interstitial-site H at the 70° asymmetric boundary joining (10 -6 -4 1) and (8 -6 -2 -9) grain surfaces in Ru (hcp), site ranked 102 of 112 by stability with a machine-learned interatomic potential (1 = most stable), 0.99 solute atoms/nm² | r2SCAN (remark: not checked against measurements) | segregation energy relative to the most stable bulk Ru site (negative = bound) 0.39 eV